First-principles data

Cr1 F6 Ga1 Rb2 (Fm-3m, cubic) / r2SCAN+U / shortest Cr–F distance 1.92 Å / shortest Ga–F distance 2.45 Å / shortest Rb–F distance 3.10 Å